Simulation summary

formula, case, theory, lowest Γ-point phonon frequency excluding acoustic modes (imaginary reported as negative) [1/cm]
Heusler TiCo₂Ga, biaxially strained by +3% in the (001) plane, r2SCAN meta-GGA, 202.1